{"formula": "β-Si₃N₄(0001) substrate with reactive-site densities of 6.0 NH₂/nm² and 6.0 NH/nm²", "case": "reaction N-H* + Cu(dmap)2 → N-Cu(dmap)* + Hdmap (first ligand exchange; dmap = 1-dimethylamino-2-propoxo), 1.50 nm² simulation cell", "xc": "RPBE//r2SCAN+rVV10", "remark": "r2SCAN+rVV10 missed its lab check on barriers", "activation barrier (from the adsorbed state) [eV]": 1.44, "transition-state energy (relative to the separated reactants) [eV]": 1.98, "reverse barrier (from the adsorbed products) [eV]": 0.09, "overall barrier (largest rise from any state to a later one, desorption included) [eV]": 1.98}
{"formula": "a-InGaZnO (In:Ga:Zn = 2:1:1)", "case": "In atom (bonded to 5 O; to 6 O without the defect; 2.85 Å from the defect) at interstitial H (charge -1; as a hydroxyl; nearest metals In at 2.4 Å, Ga at 2.5 Å, In at 2.8 Å, In at 2.8 Å and In at 3.2 Å)", "xc": "HSE06 on r2SCAN geometries", "remark": "such values missed their lab check, which had only other elements; a learned potential made the glass; it may ionize in a larger cell; metals trap two of the electrons, and in HSE06 such forms are almost never as stable as charge +1; includes a lasting rearrangement of the glass", "quadrupole coupling C_Q of ¹¹⁵In [MHz]": -285}
{"formula": "non-crystalline Ga₂O₃", "case": "O atom (bonded to 3 Ga; 2.64 Å from the defect) at interstitial H (charge -1; as H on metal; nearest metals Ga at 1.6 Å, Ga at 2.5 Å, Ga at 3.0 Å, Ga at 3.2 Å and Ga at 3.3 Å)", "xc": "LAK on r2SCAN geometries", "remark": "such values missed their lab check; a learned potential made the glass; usually not the lowest form at this charge; includes a lasting rearrangement of the glass", "quadrupole coupling C_Q of ¹⁷O [MHz]": 4.74}
{"formula": "non-crystalline In-Ga oxide of metal composition In:Ga = 1:2", "case": "O atom (neighbours Ga at 1.82 Å (which has 4 O), Ga at 1.85 Å (4 O), In at 2.16 Å (6 O); 3.89 Å from the defect) at an O vacancy (charge +2; the missing O was bonded to 1 In and 2 Ga; nearest metals Ga at 2.1 Å, Ga at 2.2 Å, In at 2.9 Å, In at 3.3 Å and Ga at 3.4 Å)", "xc": "DFT-r2SCAN", "remark": "not checked against measurements; a learned potential made the glass; without the cell's charged background, about 0.2 eV higher per unit of positive charge; with the core hole its sign may differ", "initial-state O 1s binding-energy shift (relative to its element's mean in the defect-free film) [eV]": 0.34, "initial-state O 1s binding-energy shift (relative to the same atom without the defect) [eV]": 0.88}
{"formula": "Ti(0001) with 0.8 Br per nm² on its terrace", "case": "etch step *Ti + *Br → TiBr(g) (the Ti is an adatom, and takes Br from the terrace), 1.19 nm² cell", "xc": "RPBE//r2SCAN+rVV10", "remark": "not checked against measurements; its electronic state is in doubt; r2SCAN+rVV10's magnetism here may be an artefact; the saddle may be that of another motion", "activation barrier [eV]": 0.13, "reverse barrier (from the adsorbed products) [eV]": 0.13}
{"formula": "H-terminated AlN(0001)", "case": "reaction Ga(C2H5)3(g) + H* → Ga(C2H5)2* + C2H6(g) (exchange with a surface group; the molecule's C atom bonds to the surface group's H atom, and the rest of the molecule stays on the surface) at a surface Al atom, H on 3 of every 4 surface atoms, 1.00 nm² slab cell", "xc": "r2SCAN+rVV10", "remark": "other bonds change too", "zero-point correction to the reaction energy (from the separated reactants to the separated products) [eV]": 0.09}
{"formula": "oxygen-deficient ferroelectric o-phase HfO₂ (Pca2_1), uncompensated, O-site vacancy fraction 3.12%", "case": "Hf₃₂O₆₂ supercell in its lowest-energy orientation, clamped to the 0% biaxially strained (111) plane of the polar phase", "xc": "r2SCAN+rVV10", "mean Bader charge of Hf [e]": 2.65, "mean Bader charge of O [e]": -1.37}
{"formula": "alpha-quartz SiO2", "sg": "P3221", "case": "As on Si's site next to Zr on Si's site, net spin 1 μB at charge 0 and 0 μB at charge -1", "xc": "HISS", "remark": "one charge is never the lowest (negative U); from an extrapolated curve; such barriers missed their lab check, and real ones can be far lower", "classical capture barrier from the configuration-coordinate curves (hole capture at charge -1) [eV]": 1.54}
{"formula": "the gas-phase protolysis GaH(CH3)2 + H2 → GaH2(CH3) + CH4", "xc": "PBE0-D3(BJ)//ωB97X-D3(BJ)", "reaction enthalpy at 298 K [kJ/mol]": -25.7}
{"formula": "a-InGaZnO (In:Ga:Zn = 4:1:1)", "case": "Zn atom (bonded to 4 O; 3.59 Å from the defect) at interstitial H (charge -1; as a hydroxyl; nearest metals In at 2.4 Å, Ga at 2.5 Å, In at 2.5 Å, In at 2.6 Å and Zn at 2.7 Å)", "xc": "HSE06 on r2SCAN geometries", "remark": "such values missed their lab check; a learned potential made the glass; it may ionize in a larger cell; metals trap two of the electrons, and in HSE06 such forms are almost never as stable as charge +1; includes a lasting rearrangement of the glass", "quadrupole coupling C_Q of ⁶⁷Zn [MHz]": 8.3}
{"formula": "Nb₂N (diniobium nitride)", "sg": "P-31m, trigonal", "case": "antimony diffusing by the vacancy mechanism, at a Nb lattice site with a paired Nb vacancy, rich limits bounded by the pure elements or by spontaneously forming vacancies, no competing compounds included", "xc": "DFT-r2SCAN", "remark": "this method missed its lab check; diffusion in real samples may be far faster", "activation energy of diffusion with equilibrium vacancies (Nb-rich) [eV]": 5.54, "activation energy of diffusion with equilibrium vacancies (N-rich) [eV]": 3.97}
{"formula": "GaN (gallium nitride)", "case": "arsenic atom occupying a nitrogen lattice site paired with an iron atom occupying a gallium lattice site (AsN–FeGa), charge 0, spin 5/2, about C3v symmetry, nucleus: As with 3 Ga at 2.27 Å and 1 Fe at 2.30 Å, part of the defect, 2.3 Å from the atom with the most spin", "xc": "r2SCAN on HSE06 geometries", "remark": "the isotropic part lacks core polarization; in a test radical the isotropic part was over 25% off the all-electron value", "isotropic ⁷⁵As hyperfine coupling a [MHz]": 74.6, "axial ⁷⁵As hyperfine coupling b (A∥ = a + 2b) [MHz]": 9.51}